First-principles data

According to RPBE//rev-vdW-DF2, the bond-breaking step HCOOH* → HCOO* + hydrogen adatom on molybdenum (321) with a preadsorbed CH2CHCH2 density of 2.7 nm⁻² (slab cell with a surface area of 1.11 nm²) (remark: not checked against measurements) has a reaction energy E_rxn, non-interacting separate adsorbates of -1.40 eV.
According to r2SCAN+rVV10//rev-vdW-DF2, the dissociation step *CHCHCCO → *CHCHC + *CO on the (100) facet of Ir (remark: not checked against measurements) has a reaction energy E_rxn, non-interacting separate adsorbates of -0.75 eV.
According to HSE06-D3(BJ)//r2SCAN+rVV10, the etch step (*Ge)GeCl3 → *GeCl + GeCl2(g) (GeCl2 leaving; once the site has reacted with 2 HCl) on Ge(100)-(2×1), with one H on each dimer atom (1.28 nm² cell) (remark: r2SCAN+rVV10 missed its lab check on desorption; may include the relief of strain in an etched pit) has a reaction energy (products separated) of 1.30 eV and a desorption energy E_des of the volatile product of 0.73 eV.
At the r2SCAN+rVV10//rev-vdW-DF2 level, the elementary step HCHO* → CH2* + O* on EtCp-covered Rh(111) (1.9 EtCp nm⁻²) (slab cell with a surface area of 1.57 nm²) (remark: not checked against measurements; the slab's lower magnetic state isn't used) shows a reaction energy E_rxn, non-interacting separate adsorbates of -0.23 eV.